First-principles data

Formula & Case & Functional & Remark & Result \\
\hline
Rh adatom on fcc Rh(100) & ideal cut & PBEsol + transition-state theory with r2SCAN vibrations & the same calculation in r2SCAN missed its lab check & log10[D_defect (cm²/s)] at T = 300 °C -11.6; log₁₀(δD_s / cm³ s⁻¹) at 100 °C -36.0; log₁₀(δD_s / cm³ s⁻¹) at 300 °C -26.9; log₁₀(δD_s / cm³ s⁻¹) at 400 °C -24.4 \\
a-InGaZnO4 obtained at a quenching rate of 3 K ps⁻¹ & Ga atom (bonded to 4 O at 1.80 to 1.90 Å), defect-free, quenched sample 3 & LAK on r2SCAN geometries & such values missed their lab check; a learned potential made the glass & C_Q(⁷¹Ga) -20.8 MHz \\